Calculated properties

## V_O with added H near the a-ZrO2/a-Al2O3 interface, z = 5.2 Å into amorphous Al2O3, with z = 0 at interface 1
HSE06 hybrid DFT results
remark: one site in one model; a metastable level; the glass itself may hold the carrier; includes a wider rearrangement of the stack; this method missed its lab check
defect level (+1/0) above EV of a-ZrO2: 4.74 eV